Computed values

GGA-PBEsol run on Sr2SnS3 (Immm) finished: computed VBM–CBM gap = 1.45 eV
GFN1-xTB (tight binding) run on Pb5SnZnSe7 (R3m), at 3 GPa finished: atomic volume = 24.0 Å3/atom
DD-RSH-CAM run on double perovskite AlNbO6Sr2, uniaxial strain ε = +3.6% along [111] finished: computed VBM–CBM gap = 5.76 eV
r²SCAN+rVV10 run on MnOBr (Pmmn) finished: ρ = 4.727 g cm⁻³, average nearest-neighbor distance ⟨d_NN⟩ = 2.133 Å, a-axis length = 3.407 Å, unit-cell edge length b = 3.767 Å, c = 8.257 Å, ⟨d_NN⟩ (Mn site, 4-fold coordination) = 2.028 Å